DFT results

formula	space group	case	expt.	theory	remark	result
Si5Ge4Sn	C2	neutral Sn vacancy, 40-atom cell, from the pure elements	-	optB88-vdW	doubtful: it includes the strain energy of another functional's geometry	formation enthalpy 2.6 eV
AgP3O8	C2/m	(110) surface, 8.2 Å film	-	HISS	-	VBM depth below vacuum 8.2 eV
orthorhombic Hf6Fe5Ni	Immm	-	-	SevenNet-0 (machine-learned potential)	doubtful: it relaxed to a cell whose proportions differ from the given one's by over 8%	volume 16 Å^3/atom
HgZn2S3	-	slab model of the (11-20) surface, around 8 Å in thickness, indices relative to the ordered structure's axes	-	hybrid DFT (HSE06)	-	electron affinity 3.8 eV
rhombohedral ordered Ge0.125Si0.875	R3m	indium on the silicon site (InSi) (site 12 of 14), 1 in every 42 substituted	-	hybrid DFT (HSE06)	doubtful	energy of substitution 1.4 eV
La2SiO5	P21/c	-	-	r2SCAN+rVV10	-	heat of formation -3.7 eV atom⁻¹
monoclinic Sr5AgO6	C2/m	-	-	DFT (r2SCAN)	-	heat of formation -2.5 eV atom⁻¹
hcp Au	-	(11-20) facet, 5.7 Å thick	Au (fcc, Fm-3m): mean surface energy 1.4 J/m²	DFT-PBEsol	doubtful	E_surf 1.2 J/m2
monoclinic Sc8Cd3Ag	C2/m	-	-	MACE-MPA-0 (machine-learned potential)	-	shear modulus (VRH average) 27.20 GPa; VRH-averaged elastic modulus E 69.49 GPa; maximum zone-centre phonon frequency ω_max of the modelled cell 185.4 1/cm; energy of mixing ΔE_mix (reference states: Sc2Cd and Sc2Ag, both in space group I4/mmm) 7.223 meV atom⁻¹; Poisson's ratio from the Hill-averaged bulk and shear moduli 0.277; aggregate compressional wave velocity V_P 4.288 km/s
hexagonal InBi	P63mc	(11-20) facet, 7.1 Å thick	-	DFT-PBEsol	-	electron affinity 4.1 eV
orthorhombic Cs2SiF2Br2Cl2	Fmmm	-	-	hybrid DFT (HSE06)	-	computed energy gap 5.2 eV
tetragonal K2MnCl4Br2	I4/mmm	(101) facet, 11.3 Å thick	-	DFT-PBEsol	-	electron affinity 5.3 eV
tetragonal ScZr2Ni2	P4/mbm	(100) facet, 14.5 Å thick	-	r2SCAN+rVV10	-	work function 3.9 eV
Zr3AgZn2	P4/mmm	neutral Zn vacancy, 24-atom cell	-	DFT-PBEsol	-	density of states within about 0.4 eV of the Fermi energy 0.858 states/eV per atom
orthorhombic Rb2SnTe5	Fmmm	-	-	hybrid DFT (HSE06)	doubtful	computed largest energy gap near the Fermi level 1.271 eV; computed HOMO-LUMO gap 1.271 eV
tetragonal IrAl3	P42/mnm	(100) facet, 13.1 Å thick	-	DFT (r2SCAN)	-	density of states within about 0.2 eV of the Fermi energy 0.309 states/eV per atom
monoclinic Ga2AlNAs2	Cm	(010) facet, 3.7 Å thick	-	DFT (r2SCAN)	-	E_surf 0.5 J/m2
triclinic ordered SiSbTe0.5S2.5	P1	-	-	PBEsol+D3(BJ)	doubtful: it includes the strain energy of another functional's geometry	heat of formation -0.4 eV atom⁻¹
monoclinic Si2GeN4	P21/m	(010) facet, 7.4 Å thick	-	hybrid DFT (HSE06)	-	electron affinity 4.3 eV
inverse perovskite Ca3SnO	-	tellurium on the tin site (TeSn), 1 in every 7 substituted	-	DFT-PBEsol	-	computed HOMO-LUMO gap 0.000 eV
MgZn3W4O16	P2	neutral Mg interstitial, 24-atom cell	-	HLE16	doubtful: a missing or small moment may come from starting with too little spin, or none	largest single-site spin moment (m_max) 0.024 Bohr magnetons
trigonal CsFeGaF6	P312	neutral fluorine vacancy (VF), periodic cell with 27 atoms	-	DFT (r2SCAN)	-	net μ_spin per cell 13 Bohr magnetons; largest single-site spin moment (m_max) 3.761 Bohr magnetons
rhombohedral Fe2CoNi	R3m	-	-	DFT-PBEsol	-	lowest Γ-point phonon frequency excluding acoustic modes (imaginary reported as negative) 56.52 1/cm
monoclinic CaTlI3	P21/m	2D slab, 2 layers thick	-	rVV10	-	computed energy gap 3.0 eV